DFT results

- hexagonal Zr3Hf3Ge2P (space group P-62m): LAK computed band gap Eg 0.00 eV
- tetragonal WMoPd4 (110) (space group P4/mmm), 7.7 Å thick: HSE06 hybrid DFT (remark: doubtful: it includes the strain energy of another functional's geometry) surface energy per unit area 2.08 J m-2
- tetragonal dysprosium vanadate (DyVO4) (space group I4_1/a): r2SCAN meta-GGA largest atomic spin magnetic moment 4.933 μB; vs experiment: DyVO4 (I41/amd): ordered moment 9 μB (for Dy, 1.85 K)
- orthorhombic ZrNbCN (space group Pmm2), point defect O_{N} (next to 4 Nb and 2 Zr), substitution level 1/8: HSE06 hybrid DFT substitution energy -1.73 eV
- Rb2GeClBr3 (space group Immm), (100) surface, 10.3 Å film: DFT (PBEsol) ionization potential 4.67 eV
- monoclinic Ba2Ca3Ag2 (110) (space group C2/m), 12.6 Å thick: HSE03 (remark: doubtful: it includes the strain energy of another functional's geometry) surface energy per unit area 0.48 J m-2
- tetragonal SrRuIrSi2 (100) (space group I-4m2), 6.2 Å thick: HSE06 hybrid DFT vacuum work function 3.92 eV
- trigonal In2GaAs2Sb (10-10) (space group P-3m1), 13.6 Å thick: HSE06 hybrid DFT computed band gap Eg 0.00 eV
- rhombohedral La2GeI2 (space group R-3m), point defect P_{Ge}, substitution level 1/7: r2SCAN+D3(BJ)-ATM (remark: doubtful) substitution energy -1.80 eV
- triclinic LaCoN3 (100) (space group P-1), 16.2 Å thick: HSE06 hybrid DFT CBM depth below vacuum 1.90 eV
- trigonal ZrRuI6 (space group P31m), point defect Y_{Zr}, substitution level 1/6: r2SCAN+D3(BJ) computed widest DOS gap near the Fermi level EF 1.348 eV, computed energy gap between occupied and unoccupied states 0.000 eV
- tetragonal ZrTiPdIn (110) (space group P4mm), 6.4 Å thick: HSE06 hybrid DFT vacuum work function 4.10 eV
- C54 titanium disilicide (space group Fddd), point defect Re_{Si}, substitution level 1/24: DFT (PBEsol) substitution energy 1.84 eV
- W5GeSi9 (space group I4mm), Nb substituting for W (site 1 of 5), 20% Nb: DFT (PBEsol) average DOS within approximately ±0.4 eV of the Fermi level 0.194 states/eV per atom
- tetragonal NiAu4Cu5 (space group P4/mmm): BEEF-vdW computed band gap Eg 0.00 eV
- hexagonal CoCu2 (11-20) (space group P-6m2), 6.2 Å thick: DFT (PBEsol) average DOS within approximately ±0.2 eV of the Fermi level 0.872 states/eV per atom, spin polarisation of the electronic states near the Fermi level -57.82 %, largest atomic spin magnetic moment 1.834 μB